{"compound": "Be4Si3CN8", "space_group": "C2", "method": "PET-MAD-S 1.6 (machine-learned potential)", "remark": "doubtful: the cell and its end members may not have kept one structure", "energy of mixing from BeCN2 and BeSiN2 in the I-42d structure [meV/atom]": 122.4}
{"compound": "orthorhombic Be2SiCN4", "space_group": "I2_12_12_1", "method": "DFT (r2SCAN)", "remark": "doubtful: the cell and its end members may not have kept one structure", "energy of mixing from BeCN2 and BeSiN2 in the I-42d structure [meV/atom]": 197.9}